Simulation summary

Sr2Ir3AuGa4 [C222], Pb substituting for Ga (site 1 of 3), 1 in 12; GGA-PBEsol; density of states N(E) averaged over approximately EF ± 0.4 eV: 0.486 states/eV per atom
Fe₃Co₃PdNi₉ [Pm], neutral Fe(Ni) (site 6 of 9), 32-atom simulation cell; GGA-PBEsol; density of states N(E) averaged over approximately EF ± 0.4 eV: 1.052 states/eV per atom; degree of spin polarisation around EF: -53.05 %; net spin magnetisation per cell: 39.7 μ_B; largest single-site spin moment (m_max): 2.769 μ_B
Mg3AgIn12 [P4/mmm], neutral N interstitial, 32-atom cell; HSE06 hybrid DFT; density of states N(E) averaged over approximately EF ± 0.4 eV: 0.356 states/eV per atom
Mg₅Zn [P4/mmm]; HSE12s; density of states N(E) averaged over approximately EF ± 0.4 eV: 0.353 states/eV per atom
Mo₃SnS₆Se₂ [P3m1], neutral Se(Mo) (site 1 of 3), 36-atom simulation cell; r2SCAN+rVV10; density of states N(E) averaged over approximately EF ± 0.4 eV: 0.112 states/eV per atom
W₆PtNi [P4/mmm], neutral Pt(W) (next to 4 Ni and 8 W), 32-atom simulation cell; GGA-PBEsol; density of states N(E) averaged over approximately EF ± 0.4 eV: 0.736 states/eV per atom
SrLaY2Co [P2/m]; HSE06 hybrid DFT; density of states N(E) averaged over approximately EF ± 0.4 eV: 0.892 states/eV per atom
Ta₃V₃Rh₂ [R32], neutral Ta(Rh), 32-atom simulation cell; r2SCAN meta-GGA; density of states N(E) averaged over approximately EF ± 0.4 eV: 0.802 states/eV per atom
La₆SiP₂S₃ [C2/m], neutral v(S) (site 2 of 2), 36-atom simulation cell; vdW-DF3-opt2; density of states N(E) averaged over approximately EF ± 0.4 eV: 0.424 states/eV per atom
Nb₃In [Pm3̄n], Hf(Nb), sublattice concentration 1/24; BEEF-vdW (remark: doubtful: the cells may differ in a second way, such as a distortion that only some of them made, so their differences needn't come from the stated change); density of states N(E) averaged over approximately EF ± 0.4 eV: 1.239 states/eV per atom
TiV₂N [P4/nmm], neutral antisite vanadium on the Ti sublattice, 32-atom simulation cell; HSE06 hybrid DFT; density of states N(E) averaged over approximately EF ± 0.4 eV: 0.532 states/eV per atom
Sc2CoPt3Si4 [P-4m2]; optPBE-vdW; density of states N(E) averaged over approximately EF ± 0.4 eV: 0.505 states/eV per atom
LaGa [Cmcm]; r2SCAN meta-GGA; density of states N(E) averaged over approximately EF ± 0.4 eV: 0.553 states/eV per atom; Hill shear modulus: 34.68 GPa; Hill Young's modulus EH: 86.96 GPa; VRH Poisson's ratio: 0.254; polycrystalline longitudinal elastic wave velocity vl: 3.925 km s⁻¹; polycrystalline shear wave velocity: 2.255 km s⁻¹
Ba₈IrO₂ [P1̄]; HSE06 hybrid DFT; density of states N(E) averaged over approximately EF ± 0.4 eV: 0.713 states/eV per atom
La6GeBi2Te3 [C2/m], neutral Ge-on-Te antisite (site 2 of 2), 36-atom cell; HSE06 hybrid DFT; density of states N(E) averaged over approximately EF ± 0.4 eV: 0.267 states/eV per atom
MgLa₄Zn₃ [Pmmm], Hf(La) (next to 6 La, 2 Mg and 6 Zn), sublattice concentration 1/16; r2SCAN meta-GGA; density of states N(E) averaged over approximately EF ± 0.4 eV: 0.896 states/eV per atom